{"compound": "Pt₂TeSSe₂", "space_group": "C2/m, No. 12", "method": "rVV10", "remark": "doubtful: the cell and its end members may not have kept one structure", "energy of mixing from PtSSe and PtTeSe in the P2/m structure [meV/atom]": 25.39}